{"compound": "BaCuBiSe3", "space_group": "P21/m", "system": "(010) surface, 8.3 Å film", "method": "r²SCAN+SOC", "electron affinity χ [eV]": 3.5}
{"compound": "(101̄1) PdAu₂ surface", "space_group": "R3̄m", "system": "film 3.7 angstroms in thickness", "method": "GGA-PBEsol", "surface energy [J m-2]": 1.5}
{"compound": "ZrPtIn5", "space_group": "P4/mmm", "system": "Al substituting for In (11-fold site), 1 in 20", "method": "GGA-PBEsol", "substitution energy E_sub [eV]": -0.3}
{"compound": "(110) Ca₃SnSe₄ surface", "space_group": "P4/mmm", "system": "film 5.9 angstroms in thickness", "method": "PET-OMAD-S (machine-learned potential)", "surface energy [J m-2]": 0.3}
{"compound": "magnesium orthotitanate (Mg₂TiO₄)", "space_group": "Pbam", "method": "HSE", "calculated largest energy gap near the Fermi level [eV]": 4.241, "calculated occupied-unoccupied gap [eV]": 4.241}
{"compound": "Al₄Se₃STe₂", "space_group": "Cm", "method": "r²SCAN", "mean Se–neighbor distance (3 nearest neighbors) [Å]": 2.434, "mean S–neighbor distance (3 nearest neighbors) [Å]": 2.306}
{"compound": "ScInN2", "space_group": "Pmc21", "system": "(010) surface, 12.2 Å film", "method": "TASK", "IP [eV]": 5.1}
{"compound": "rhombohedral BiAlO₃", "space_group": "R3c", "method": "DSH", "calculated largest energy gap near the Fermi level [eV]": 4.487, "calculated occupied-unoccupied gap [eV]": 4.487}
{"compound": "CaMg₂Cu₂", "space_group": "I4/mmm", "method": "HSE", "remark": "doubtful: it includes the strain energy of another functional's geometry", "formation energy [eV per atom]": -0.1}
{"compound": "(110) Nb₃Ir₄Zn surface", "space_group": "P4/mmm", "system": "film 4.0 angstroms in thickness", "method": "GGA-PBEsol", "vacuum work function [eV]": 4.4}
{"compound": "L1₂-ordered Pt₃Ag", "system": "Re incorporated on the Ag sublattice (Re_{Ag}), 1-in-8 replacement", "method": "GGA-PBEsol", "substitution energy E_sub [eV]": -0.8}
{"compound": "(001) Ag₈Al surface", "space_group": "I4/mmm", "system": "film 8.1 angstroms in thickness", "method": "r²SCAN", "vacuum work function [eV]": 4.3}
{"compound": "open-framework Si (Si24)", "space_group": "Cmcm", "system": "Zn substituting for Si (site 1 of 3), 1 in 60", "method": "r²SCAN", "remark": "doubtful: the moment doesn't fit the electron count, so bands are partly filled on this k-mesh", "total spin magnetic moment of the cell [μ_B]": 1, "maximum local spin moment [μ_B]": 0.233}
{"compound": "barium hexafluorosilicate (BaSiF₆)", "space_group": "Fm3̄m", "system": "(110) face, film 15.1 angstroms in thickness", "method": "r²SCAN", "IP [eV]": 7.7}
{"compound": "WRuCo2", "space_group": "P4/mmm", "system": "neutral Ru vacancy, 32-atom cell", "method": "r²SCAN", "average DOS within approximately ±0.4 eV of the Fermi level [states/eV per atom]": 0.779}
{"compound": "AgZnGaTe3", "space_group": "Cm", "system": "(010) surface, 6.5 Å film", "method": "r²SCAN", "electron affinity χ [eV]": 4.0}